{"compound": "Li7Nb12N24", "space_group": "P-1", "method": "DFT (PBEsol)", "incompressibility [GPa]": 91}
{"compound": "BaSrH2Br4", "space_group": "P1", "system": "P1 order with 58% unlike pairs", "method": "rMS-RPBEl", "remark": "doubtful: it includes the strain energy of another functional's geometry", "ΔH_f [eV per atom]": -1.62}
{"compound": "niobium(II) sulfide", "space_group": "P4/nmm", "method": "vdW-DF3-opt2", "mean density of states in a window of roughly ±0.2 eV centred on E_F [states/eV per atom]": 0.670}
{"compound": "Fe2Co2Pd3", "space_group": "R3m", "method": "EAM (force field)", "elastic constant C44 [GPa]": 48.49, "VRH Poisson's ratio": 0.356, "v_L (polycrystal) [km s⁻¹]": 4.946, "transverse sound velocity v_t of the polycrystalline aggregate [km s⁻¹]": 2.336, "Debye temperature (elastic) [K]": 332.7}
{"compound": "Sr2CdH6", "space_group": "P-3m1", "method": "SevenNet-0 (machine-learned potential)", "incompressibility [GPa]": 42}
{"compound": "1T-vanadium(IV) sulfide", "system": "at a pressure of 1.5 GPa", "method": "DFT-LDA", "mean density of states in a window of roughly ±0.2 eV centred on E_F [states/eV per atom]": 0.666, "⟨v_F⟩ [10⁵ m/s]": 3.539}
{"compound": "Na2YScTe4", "space_group": "P2/m", "method": "r2SCAN-L", "theoretical E_gap [eV]": 1.14}
{"compound": "HfZrSeS5", "space_group": "Pm", "method": "MACE-MPA-0 (machine-learned potential)", "remark": "doubtful: it includes the strain energy of another functional's geometry", "ΔH_f [eV per atom]": -1.17}
{"compound": "L12 PtCo3", "method": "DFT-LDA", "remark": "doubtful", "⟨v_F⟩ [10⁵ m/s]": 3.062}
{"compound": "Pb5ZnSeTe5", "space_group": "P3m1", "method": "r2SCAN meta-GGA", "ΔH_f [eV per atom]": -0.47}
{"compound": "SnHg4SeTe4", "space_group": "I4/mmm", "method": "r2SCAN meta-GGA", "mean density of states in a window of roughly ±0.2 eV centred on E_F [states/eV per atom]": 0.434}
{"compound": "ZrTiS4", "space_group": "C2/m", "method": "r2SCAN+rVV10", "theoretical E_g (direct) [eV]": 0.543}
{"compound": "W2CoNiAl4", "space_group": "P4/mmm", "method": "WC", "mean density of states in a window of roughly ±0.2 eV centred on E_F [states/eV per atom]": 0.392}
{"compound": "CoPtRu2Al4", "space_group": "P4mm", "system": "at the lattice parameters of CoPtNi2Al4", "method": "HSE03", "mean density of states in a window of roughly ±0.2 eV centred on E_F [states/eV per atom]": 0.319}
{"compound": "VAl2Fe", "space_group": "Cmme", "method": "r2SCAN meta-GGA", "remark": "doubtful: it includes the strain energy of another functional's geometry", "energy relative to the I4/mmm ordering [meV atom⁻¹]": 142.6}
{"compound": "BiSbSeTe2", "space_group": "R3m", "method": "HSE06+D3(BJ)", "remark": "doubtful: it includes the strain energy of another functional's geometry", "ΔH_f [eV per atom]": -0.23}
{"compound": "Cs2KYBr6", "space_group": "P4/mmm", "system": "P4/mmm-ordered, unlike-pair fraction 33%", "method": "r2SCAN meta-GGA", "volume [A^3/atom]": 41.1}
{"compound": "lanthanum copper oxysulfide", "space_group": "P4/nmm", "method": "HSE06 hybrid DFT", "theoretical E_gap [eV]": 2.93, "measured": "band gap = 3.1 eV (ZrCuSiAs type)"}
{"compound": "CrSn2TaO8", "space_group": "Immm", "method": "r2SCAN meta-GGA", "remark": "doubtful", "hole effective mass (harmonic mean over directions) [m_0]": 3.497}
{"compound": "Hg3ZnSe2Te2", "space_group": "R3m", "method": "DFT (PBEsol)", "G_Hill [GPa]": 15.80, "aggregate Young's modulus Y (VRH) [GPa]": 42.72, "elastic constant C11 [GPa]": 73.08, "elastic constant C12 [GPa]": 36.89, "elastic constant C13 [GPa]": 33.15, "elastic constant C33 [GPa]": 80.47}
{"compound": "Y3NiAg2", "space_group": "P4/mmm", "method": "MACE-MPA-0 (machine-learned potential)", "ΔH_f [eV per atom]": -0.35}
{"compound": "SrAgO2", "space_group": "P4/mmm", "method": "SevenNet-l3i5 (machine-learned potential)", "G_Hill [GPa]": 41.56, "aggregate Young's modulus Y (VRH) [GPa]": 107.0, "elastic constant C11 [GPa]": 221.7, "elastic constant C12 [GPa]": 79.11, "elastic constant C13 [GPa]": 21.71, "elastic constant C33 [GPa]": 122.5}
{"compound": "titanium digermanide", "space_group": "I4/mmm", "method": "RPA@r2SCAN", "ΔH_f [eV per atom]": -0.20}
{"compound": "PtCo2Pd", "space_group": "P3m1", "system": "at the lattice parameters of FeCo2Pd", "method": "DFT (PBEsol)", "average distance from each atom to its closest neighbor [Å]": 2.441, "Pt-site bond length averaged over the 12 nearest neighbours [Å]": 2.616}